Calculated properties

- Zr2AlC(11-20) surface (space group R-3m), 9.9 Å thick film: HSE06 calculated bandgap energy 0.00 eV
- CaZrO3 (space group R-3), (10-11) surface, 9.2 Å film: PBEsol calculated bandgap energy 3.78 eV
- SrCaAuAg(110) surface (space group F-43m), 7.9 Å thick film: HISS calculated bandgap energy 0.00 eV
- TaNb2MoW12 (space group Fmmm): HSE06 calculated bandgap energy 0.00 eV
- Ta3Mo (space group P4/nmm): r²SCAN+SOC calculated bandgap energy 0.00 eV
- SrCaInN(001) surface (space group Cmcm), 7.4 Å thick film: HSE06 calculated bandgap energy 0.00 eV
- Zr3Fe(100) surface (space group Cmcm), 6.5 Å thick film: HSEsol calculated bandgap energy 0.00 eV
- holmium dodecaboride(001) surface (space group Fm-3m), 3.7 Å thick film: HSE06 calculated bandgap energy 0.00 eV [measured: bulk HoB12 (Fm-3m): band gap 0 eV (metallic, no gap)]
- TiNbPdZn (space group P4mm): HSE06 calculated bandgap energy 0.00 eV
- BaMnP(100) surface (space group P4/nmm), 7.5 Å thick film: PBEsol+DMFT calculated bandgap energy 0.00 eV
- CoAl5(10-10) surface (space group P-3m1), 4.9 Å thick film: r²SCAN calculated bandgap energy 0.00 eV
- CrNi3Mo4B4 (space group Aem2): HSE06 calculated bandgap energy 0.00 eV